DFT results

1. Li3PO4 in P-43m: MS0 median optical excitation energy 13.93 eV
2. TeO₃ in P6₃22: r²SCAN (remark: doubtful: two programs disagree under PBEsol) median optical excitation energy 8.412 eV
3. K2HgSiSSe3 in Cm: r2SCANh median optical excitation energy 6.266 eV
4. N in Pa-3: LDA median optical excitation energy 10.74 eV
5. MgGa₂SnN₄ in Fmm2: r²SCAN median optical excitation energy 7.096 eV
6. Sr₃Pb₅O₈ in I4mm: PBEsol median optical excitation energy 4.742 eV
7. Cd₂ZnS₂Se in I4mm: r²SCAN median optical excitation energy 4.740 eV
8. CsKTeF₆ in P312, sheared by +2.4% between the [0001] and [11-20] axes: r²SCAN median optical excitation energy 9.279 eV, E_strained − E_unstrained 0.160 meV per atom, shear stress 0.109 GPa
9. Zr4Au4AlGa3 in P-43m, +3% uniaxial strain along [001]: mTASK median optical excitation energy 3.120 eV
10. SrO in P6₃/mmc: SCAN median optical excitation energy 8.984 eV
11. K₂PdTe₂ in Cmc2₁: r²SCAN median optical excitation energy 3.239 eV
12. Sr2HfTiO6 in P4/mmm, at 5 GPa: PBEsol median optical excitation energy 7.265 eV
13. MgPbHg6Se8 in Pm, on the lattice of CdPbHg6Se8: r²SCAN median optical excitation energy 3.579 eV
14. K₅H₄F in R-3m: PBEsol median optical excitation energy 6.380 eV
15. GeSiO₃ in Pm-3m, keeping the GeTiO₃ lattice: mBJ median optical excitation energy 6.346 eV
16. Pb₂HfSnO₆ in P4/mmm: r2SCAN+rVV10 median optical excitation energy 6.667 eV
17. CrSi₂ in Fddd, sheared by +2.25% between the [010] and [100] axes: r²SCAN median optical excitation energy 2.630 eV, E_strained − E_unstrained 3.373 meV per atom, shear stress 4.152 GPa
18. SO3 in P-421c: r2SCAN+D3(BJ) median optical excitation energy 11.55 eV
19. LiTiPtGa in F-43m: PBEsol median optical excitation energy 2.447 eV
20. Ag3PO4 in P-43n, -0.8% uniaxial strain along [001]: r²SCAN median optical excitation energy 8.301 eV, E_strained − E_unstrained 0.209 meV per atom, stress along the uniaxial loading direction (positive for tension) -0.505 GPa
21. BaCaAl4O8 in Pm, -2.25% biaxial strain in the (100) plane, other dimensions held: r²SCAN median optical excitation energy 12.74 eV, E_strained − E_unstrained 13.45 meV per atom, average in-plane stress (σ_xx + σ_yy)/2 (tensile > 0) -8.619 GPa
22. SnZnSi₂O₆ in R3, keeping the SnZnGe₂O₆ lattice: N12-SX (remark: doubtful: the result may have an error that comes from the set-up or the analysis) median optical excitation energy 9.916 eV
23. PdGeS₃ in C2/m: SCAN median optical excitation energy 4.711 eV
24. Ca2CdPBi in Cmc21: SCAN+rVV10 median optical excitation energy 3.285 eV